zincblende ZnSe (F-43m, cubic), Mo_i center; r2SCAN; distance from the Mo atom to its nearest neighbour, Zn (charge +3) 2.75 Å; distance from the Mo atom to its nearest neighbour, Zn (charge +2) 2.61 Å; distance from the Mo atom to its nearest neighbour, Zn (charge +1) 2.57 Å; distance from the Mo atom to its nearest neighbour, Zn (charge 0) 2.57 Å
ZnTe (F-43m), interstitial Mo; HSE06; distance from the Mo atom to its nearest neighbour, Zn (charge +3) 2.87 Å; distance from the Mo atom to its nearest neighbour, Zn (charge +2) 2.72 Å; distance from the Mo atom to its nearest neighbour, Zn (charge +1) 2.68 Å; distance from the Mo atom to its nearest neighbour, Zn (charge 0) 2.67 Å